First-principles data

Within DFT-PBEsol, Ca6Sb3Br2Cl (P31m) is found to have a formation energy of -1.4 eV/atom.

Within PW91, Sn2CuAg5 (Pmm2) (uniaxial strain ∥ [100]: -0.75%) is found to have a density of states within about 0.2 eV of the Fermi level of 0.276 states/eV per atom.

Within rev-vdW-DF2, tetragonal bismuth ferrite ((001) in-plane biaxial strain of +3%, no out-of-plane cell relaxation) is found to have a mean distance to the nearest neighbour of 2.011 Å, a shortest distance from O to its first shell of neighbours of 1.838 Å and a longest distance from O to its first shell of neighbours of 2.019 Å.

Within DFT-r2SCAN, Ga4Na9 (Cmcm) ((001) biaxial strain, ε = -4.5%) is found to have a calculated band gap of 0.0 eV.

Within r²SCAN+D3(BJ), GeSnS3Se (P3m1) is found to have a formation energy of -0.4 eV/atom.

Within AM05, B11 CuTi (uniaxial strain ∥ [100]: -0.8%) is found to have a density of states within about 0.2 eV of the Fermi level of 0.625 states/eV per atom and a mean Fermi velocity of 3.800 10⁵ m/s.

Within DFT-r2SCAN, elpasolite InKRb2F6 is found to have a calculated smallest direct gap of 6.409 eV.

Within DFT-r2SCAN, NiTe2V2O10 (P-1) is found to have a largest spin moment on one atom of 1.670 μB.